Task: estimate the r²SCAN result for Fᵢ⁰ in Cd₂PbSe₃ (#15) (36-atom cell, chemical potentials of the pure elements) (remark: doubtful).
Answer: formation energy -1.9 eV

Q: What does r²SCAN give for Ga_La⁰ in GaAgLa₄ (#124) (24-atom cell, chemical potentials of the pure elements)?
A: The formation energy is -0.2 eV.

Q: What does LDA give for S_Ni⁰ in Ni₄CoFeS₈ (#119) (28-atom cell, chemical potentials of the pure elements) (remark: doubtful: it includes the strain energy of another functional's geometry)?
A: The formation energy is 1.9 eV.

Task: estimate the BEEF-vdW result for V_Ag⁰ (next to 7 Ag and 6 Cu) in AlCu₆Ag₅ (#8) (36-atom cell, chemical potentials of the pure elements) (remark: doubtful: it includes the strain energy of another functional's geometry).
Answer: formation energy 0.7 eV